Simulation summary

Task: estimate the HSE06 with spin-orbit coupling result for the lead cadmium selenide Pb3CdSe4 (space group R-3m).
Answer: E_inv (HSE06, negative for inverted bands) 0.47 eV and Eg (HSE06+SOC) 0.47 eV

Task: estimate the HSE06 with spin-orbit coupling result for B2 BaS.
Answer: E_inv (HSE06, negative for inverted bands) 2.51 eV, Eg (HSE06+SOC) 2.48 eV and topological gap (HSE06) 0.00 eV

Q: What does HSE06 with spin-orbit coupling give for Si2S (space group Cmcm)?
A: The E_inv (HSE06, negative for inverted bands) is 1.61 eV, the Eg (HSE06+SOC) is 0.69 eV and the topological gap (HSE06) is 0.00 eV.

Q: What does HSE06 with spin-orbit coupling give for Mg2Si (space group Fm-3m)?
A: The E_inv (HSE06, negative for inverted bands) is 2.51 eV, the Eg (HSE06+SOC) is 0.55 eV and the topological gap (HSE06) is 0.00 eV.

Q: What does HSE06 with spin-orbit coupling give for β-As2Te3?
A: The E_inv (HSE06, negative for inverted bands) is 0.06 eV, the Eg (HSE06+SOC) is 0.06 eV and the topological gap (HSE06) is 0.00 eV.

Task: estimate the HSE06 with spin-orbit coupling result for ordered Ta0.5Nb0.5O2 (space group C2/m).
Answer: E_inv (HSE06, negative for inverted bands) 1.14 eV, Eg (HSE06+SOC) 0.83 eV and topological gap (HSE06) 0.00 eV

Q: What does HSE06 with spin-orbit coupling give for B2 CsAu?
A: The E_inv (HSE06, negative for inverted bands) is 1.48 eV, the Eg (HSE06+SOC) is 1.15 eV and the topological gap (HSE06) is 0.00 eV.